{"compound": "As1 La6 P3 S2", "space_group": "C2/m, No. 12", "method": "r2SCAN+rVV10", "mean Bader basin volume (La) [Å³]": 22.5, "mean Bader basin volume (As) [Å³]": 34.2, "mean Bader basin volume (P) [Å³]": 32.1, "mean Bader basin volume (S) [Å³]": 30.1}
{"compound": "Fe2IrSi", "space_group": "F-43m", "method": "r2SCAN", "colour CIELAB (L*)": 83, "colour CIELAB (a*)": -4, "colour CIELAB (b*)": 14, "colour CIELAB (C*)": 15}
{"compound": "C10H4O2S4", "space_group": "P-1, No. 2", "method": "r2SCAN+rVV10", "theoretical band gap [eV]": 1.06}
{"compound": "Pt1 Sn4", "space_group": "Ccce, No. 68", "method": "r2SCAN", "shear modulus [GPa]": 36.5, "Young's modulus [GPa]": 93.5, "Poisson ratio": 0.28, "density [g/cm³]": 9.29, "hydrostatic bulk modulus [GPa]": 70.6, "universal anisotropy index": 0.37}
{"compound": "In1 Mn1 O6 W1", "space_group": "P42nm, No. 102", "method": "r2SCAN+U", "energy above hull [meV/atom]": 59, "density [g/cm³]": 7.15}
{"compound": "Au1 In3 Pt2 Sc3", "space_group": "P-62m, No. 189", "method": "r2SCAN", "mean Bader charge (Sc) [e]": 1.62, "mean Bader charge (Pt) [e]": -1.86, "mean Bader charge (Au) [e]": -1.39, "mean Bader charge (In) [e]": 0.08}
{"compound": "Ba3 O1 Sb1", "space_group": "Cmcm, No. 63", "method": "HSE06", "theoretical band gap [eV]": 0.00}
{"compound": "B3 Nb4 Sn1", "space_group": "P63/mmc, No. 194", "method": "r2SCAN", "plasma frequency [eV]": 3.66, "rms Fermi velocity [×10⁵ m/s]": 5.75, "resistivity times mean free path [×10⁻¹⁶ Ω m²]": 23.9, "lowest plasma frequency [eV]": 2.82, "highest plasma frequency [eV]": 4.01, "resistivity times mean free path along best axis [×10⁻¹⁶ Ω m²]": 20.1}
{"compound": "Cd1 O7 P2 Tl2", "space_group": "C2/c, No. 15", "method": "r2SCAN", "energy above hull [meV/atom]": 0.0, "cohesive energy [eV/atom]": 4.61, "density [g/cm³]": 6.56, "formation energy with spin-orbit coupling [eV/atom]": -1.923}
{"compound": "ordered HfGa0.75Al0.25", "space_group": "Pmm2, No. 25", "method": "r2SCAN", "remark": "metallic, and in good metals electrons carry most of the heat", "bulk over shear modulus": 1.71, "longitudinal sound speed [km/s]": 4.66, "transverse sound speed [km/s]": 2.67, "mean sound speed [km/s]": 2.97, "Debye temperature [K]": 333, "minimum lattice thermal conductivity [W/(m K)]": 0.79}
{"compound": "Al1 Co2 Tb2", "space_group": "Immm, No. 71", "method": "r2SCAN", "quadrupole coupling size (Al) [MHz]": 7.99, "highest NQR line (Al) [MHz]": 2.18}
{"compound": "Ge2 Ir1 La1 Pt1", "space_group": "P4/nmm, No. 129", "method": "r2SCAN", "mean Bader basin volume (La) [Å³]": 20.4, "mean Bader basin volume (Ir) [Å³]": 21.4, "mean Bader basin volume (Pt) [Å³]": 23.1, "mean Bader basin volume (Ge) [Å³]": 15.0}
{"compound": "LaMnInSe3", "space_group": "Cmcm", "method": "r2SCAN+rVV10", "largest spin moment within a sphere [μB]": 4.13}
{"compound": "Ag1 F6 Tl1 Zn1", "space_group": "P-31c, No. 163", "method": "r2SCAN", "theoretical least direct gap [eV]": 0.85, "theoretical band gap with spin-orbit coupling [eV]": 0.80}
{"compound": "CsRb3K4I8", "space_group": "R-3m", "method": "r2SCAN+rVV10", "electrons per atom (filled shells, I 5p)": 5.7, "band centre from the valence band top (filled shells, I 5p) [eV]": -0.51}
{"compound": "Cu2 Sc1 Zn5", "space_group": "Immm, No. 71", "method": "r2SCAN", "reflectance (450 nm) [%]": 59, "reflectance (550 nm) [%]": 59, "reflectance (633 nm) [%]": 64, "reflectance (650 nm) [%]": 64}